Calculations on O substituting for N (next to 6 Ti) in VTiCN in R3m (1 in 8) with r²SCAN yield an energy of substitution of -1.73 eV.
With GGA-PBEsol, we obtain for a LaIrGe(001) slab in P2$_1$3 (6.5 Å thick layer) a DOS within ~0.2 eV of E$_F$ of 0.696 states/eV per atom.
With r²SCAN, we obtain for the (0001) surface of Mg2Sc2Ag3 in R-3m (7.1 Å film) a calculated bandgap energy of 0.00 eV.
Calculations on a TiNi$_4$(110) slab in I4/m (4.0 Å thick layer) with LDA yield a work function Φ of 4.92 eV.
With GGA-PBEsol, we obtain for Pb substituting for Mg in MgAg2Zn in Fm-3m (1 in 8) an energy of substitution of 1.44 eV.
With SevenNet-0+D3(BJ) (machine-learned potential), we obtain for a neutral O interstitial in Ba2MgF6 in P-3m1 (27-atom cell, from the pure elements) a defect formation enthalpy ΔH$_f$ of 2.95 eV.
With HSE, we obtain for a Pb-for-In substitution in AgInGeS₄ in I4̄ (1 in 5) a calculated widest DOS gap near the Fermi level E$_F$ of 1.192 eV, a calculated energy gap between occupied and unoccupied states of 0.512 eV, a net magnetic moment of the simulation cell (spin only) of 1 μB and a highest spin magnetic moment among all atomic sites of 0.147 μB.
With r²SCAN, we obtain for Cd$_{In}$ (site 1 of 3) in In$_3$Ga$_3$As$_2$Sb$_4$ in P3m1 (on 1 of 9 sublattice sites) an a of 4.339 Å, a lattice constant c of 21.84 Å, a mean distance between the dopant and its 4 nearest neighbours of 2.755 Å and a relative change in volume per atom of -0.552 %.
With HSE, we obtain for Cd$_{Sc}$ in Y$_2$ScAg in P4/mmm (on 1 of 8 sublattice sites) an energy of substitution of -0.86 eV.
With HSE, we obtain for Sr$_2$Au in Pnnm a DOS within ~0.2 eV of E$_F$ of 0.507 states/eV per atom.
With rev-vdW-DF2, we obtain for a neutral Sn-on-La antisite (next to 2 La, 2 Pd and 5 Sn) in La4PdSn3 in Pmm2 (32-atom cell, from the pure elements) (remark: doubtful: it includes the strain energy of another functional's geometry) a defect formation enthalpy ΔH$_f$ of 1.76 eV.
Calculations on Ru$_{Co}$ in L21 Co$_2$FeAl (12.5% Ru-doped) with r²SCAN yield an a of 5.702 Å, a mean distance between the dopant and its 8 nearest neighbours of 2.503 Å and a relative change in volume per atom of 2.281 %.
Calculations on Va$_{In}^{×}$ in Pd$_2$InO$_4$ in I4$_1$/a (calculated in a cell of 28 atoms) with r²SCAN yield a DOS within ~0.4 eV of E$_F$ of 0.596 states/eV per atom.
With optB88-vdW, we obtain for the (110) surface of La2InGa in P4/mmm (10.7 Å film) (remark: doubtful: it includes the strain energy of another functional's geometry) an E$_{surf}$ of 0.92 J m⁻².
Calculations on the (11-20) surface of Fe4PtNi3 in R3m (6.4 Å film) with GGA-PBEsol yield a DOS within ~0.2 eV of E$_F$ of 1.169 states/eV per atom and a spin polarization P close to the Fermi level of -62.52 %.
Calculations on a free-standing 2D crystal of PbI$_2$ in P3m1 (layer number N = 1) with HSE (remark: doubtful: it includes the strain energy of another functional's geometry) yield a formation energy of -0.82 eV/atom.